When a shorted capacitor of polar (Pca21) Hf0.5Zr0.5O2 (001) between Mo(110) electrodes (8 cation planes thick, ordered alloy, bcc Mo strained to fit the film, abrupt single-domain model, polarization counted from cubic fluorite, with 1/2 O removed and 1/2 F added for each outermost cation at its top interface, polarized toward the top interface) is calculated with PBEsol with a finer k-mesh on r²SCAN+rVV10 geometries (remark: not checked against measurements; includes any change in the interface's reconstruction), the energy change from the stoichiometric interface (relative to O2 and F2 at 0 K, uncorrected) is 0.28 eV per O replaced.